Calculated properties

compound, symmetry, case, experimental value, method, remark, result
HfTi2TaSi4, Pmmm, at 16 GPa, -, LDA, -, density of states within about 0.2 eV of the Fermi energy 0.481 states/eV per atom
CoFe2Ni, P4/mmm, on the lattice of CoPd2Ni, -, BLYP, -, density of states within about 0.2 eV of the Fermi energy 1.193 states/eV per atom; spin polarisation of the electronic states near the Fermi level -73.33 %; largest atomic spin magnetic moment 2.847 Bohr magnetons
ZnGeN2 (zinc germanium nitride), P-6m2, -, -, r2SCAN+D3(BJ), -, density of states within about 0.2 eV of the Fermi energy 0.336 states/eV per atom; average vF 3.513 10⁵ m/s
Sb, Pm-3m, -, -, PBEsol, -, density of states within about 0.2 eV of the Fermi energy 0.481 states/eV per atom; average vF 16.16 10⁵ m/s
Tl, P63/mmc, -0.5% biaxial strain in the (0001) plane, -, PBE, -, density of states within about 0.2 eV of the Fermi energy 0.447 states/eV per atom; average vF 10.65 10⁵ m/s; strain energy per atom 0.294 meV per atom; average in-plane stress (tensile positive) -0.235 GPa
TeCrO6, Amm2, -, -, SCAN, doubtful, density of states within about 0.2 eV of the Fermi energy 0.114 states/eV per atom
MnRhNiSn, F-43m, -, -, PBEsol, -, density of states within about 0.2 eV of the Fermi energy 0.736 states/eV per atom; average vF 4.099 10⁵ m/s; spin polarisation of the electronic states near the Fermi level -31.70 %; largest atomic spin magnetic moment 3.582 Bohr magnetons
In3Ga2NSb4, R3m, -, -, PBE, -, density of states within about 0.2 eV of the Fermi energy 0.143 states/eV per atom
TiNbCSi, R3m, at 6 GPa, -, r2SCAN, -, density of states within about 0.2 eV of the Fermi energy 0.544 states/eV per atom; average vF 4.567 10⁵ m/s
CoPtNi, I4mm, -, -, PBE, -, density of states within about 0.2 eV of the Fermi energy 1.167 states/eV per atom; average vF 3.062 10⁵ m/s; spin polarisation of the electronic states near the Fermi level -67.25 %; largest atomic spin magnetic moment 1.856 Bohr magnetons; unscreened plasma energy averaged over polarisation directions 6.245 eV; ωp (basal plane) 6.691 eV
PtNiGeSi, Pm, -, -, RPBE, -, density of states within about 0.2 eV of the Fermi energy 0.266 states/eV per atom
Co2PI, P-6m2, on the lattice of Mn2PI, -, PBE+D2, -, density of states within about 0.2 eV of the Fermi energy 1.288 states/eV per atom; average vF 1.742 10⁵ m/s; spin polarisation of the electronic states near the Fermi level -60.27 %; largest atomic spin magnetic moment 0.627 Bohr magnetons
ordered CuTe0.5Se0.5, P-6m2, -3% biaxial strain in the (0001) plane, -, revPBE, -, density of states within about 0.2 eV of the Fermi energy 0.633 states/eV per atom; strain energy per atom 8.309 meV per atom; average in-plane stress (tensile positive) -2.030 GPa
ThRh2Si2, I4/mmm, -, -, r2SCAN, -, density of states within about 0.2 eV of the Fermi energy 0.498 states/eV per atom
ZrN (zirconium nitride), P6_3/mmc, -1.5% biaxial strain in the (0001) plane, -, WC, -, density of states within about 0.2 eV of the Fermi energy 0.287 states/eV per atom
hcp iron, P6_3/mmc, -, -, PBEsol, -, density of states within about 0.2 eV of the Fermi energy 1.202 states/eV per atom; average vF 3.758 10⁵ m/s
ZrNb2IrSi4, Pm, -, -, PBEsol, -, density of states within about 0.2 eV of the Fermi energy 0.563 states/eV per atom
GaGeSbTe4, I-4m2, on the lattice of ScGeSbTe4, -, PBEsol, -, density of states within about 0.2 eV of the Fermi energy 0.522 states/eV per atom
MnZnTe2, R-3m, -, -, PBE, -, density of states within about 0.2 eV of the Fermi energy 0.496 states/eV per atom; average vF 4.982 10⁵ m/s; spin polarisation of the electronic states near the Fermi level -0.69 %; largest atomic spin magnetic moment 3.690 Bohr magnetons
TiTa3, R-3m, -, -, PBE, -, density of states within about 0.2 eV of the Fermi energy 1.555 states/eV per atom; average vF 3.994 10⁵ m/s
Ag5CuSn2, Pmm2, -2.4% uniaxial strain along [100], -, PBE, -, density of states within about 0.2 eV of the Fermi energy 0.291 states/eV per atom; strain energy per atom 2.223 meV per atom; uniaxial tensile stress (negative in compression) -1.594 GPa
TiWO4, Cmmm, -2.4% biaxial strain in the (001) plane, -, PBE, -, density of states within about 0.2 eV of the Fermi energy 0.652 states/eV per atom; average in-plane stress (tensile positive) -9.738 GPa
AgPO3 (silver metaphosphate), R-3c, -, -, PBE, doubtful, density of states within about 0.2 eV of the Fermi energy 0.197 states/eV per atom
ordered TiVSi1.5Ge0.5, Pmm2, -, -, PBE, -, density of states within about 0.2 eV of the Fermi energy 0.645 states/eV per atom
ordered Cd0.25Zn0.75O, P4/mmm, -, -, PBE, doubtful, density of states within about 0.2 eV of the Fermi energy 0.010 states/eV per atom
LuYIn4Ga2, Pmm2, +3% biaxial strain in the (001) plane, -, vdW-DF-C09, -, density of states within about 0.2 eV of the Fermi energy 0.421 states/eV per atom; strain energy per atom 14.34 meV per atom; average in-plane stress (tensile positive) 3.174 GPa
Ni (nickel), -, +0.75% biaxial strain in the (001) plane, "unstrained Ni (fcc, Fm-3m): ordered moment 0.6 μB (for Ni, 0 K, neutron diffraction)", PBEsol, -, density of states within about 0.2 eV of the Fermi energy 1.715 states/eV per atom; average vF 2.808 10⁵ m/s; spin polarisation of the electronic states near the Fermi level -79.51 %; largest atomic spin magnetic moment 0.718 Bohr magnetons
cubic SrRuO3, Pm-3m, -, "SrRuO3 (perovskite, Pnma): ordered moment 1.4 μB (for Ru, neutron diffraction)", PBEsol, -, density of states within about 0.2 eV of the Fermi energy 0.590 states/eV per atom; spin polarisation of the electronic states near the Fermi level 8.87 %; largest atomic spin magnetic moment 0.945 Bohr magnetons
SnCdSSe, Pm, -, -, LDA, -, density of states within about 0.2 eV of the Fermi energy 0.096 states/eV per atom
BeSiN2 (beryllium silicon nitride), P-6m2, -, -, r2SCAN, -, density of states within about 0.2 eV of the Fermi energy 0.072 states/eV per atom
InAl3N3As, P3m1, on the lattice of InGa3N3As, -, PBEsol, -, density of states within about 0.2 eV of the Fermi energy 0.113 states/eV per atom
MoPBr, P-6m2, -, -, PBE+D3(BJ), -, density of states within about 0.2 eV of the Fermi energy 0.888 states/eV per atom